DFT results

PBEsol ΔSCF on r2SCAN+rVV10 geometries predicts that an N atom (in a molecule with no bond to the surface; bonded to 2 C and Zr; one of 3 alike) of intact adsorbed ZrCp(NMe2)3 on am-SiO2 with a surface OH concentration of 4.1 per nm² (coverage = 0.69/nm2) (remark: not checked against measurements; one small patch, and a learned potential made the glass; the surface is metastable, as it has a lower form; at best metastable, as a reacted form is lower) has a N 1s BE shift vs. N bonded to 2 C and Zr in ZrCp(NMe2)3(g) of 0.48 eV.

ωB97M(2) with measured sublimation enthalpies and rev-vdW-DF2's formation energy of the solid gives the reaction Ir(C2H4)2Cp(g) + AlI3(g) + 1/2 H2(g) → IrAl(s) + CpH(g) + 2 C2H4(g) + 3/2 I2(g) (remark: the same calculation in ωB97M-V missed its lab check) an enthalpy change of the reaction at 298 K of 2.21 eV.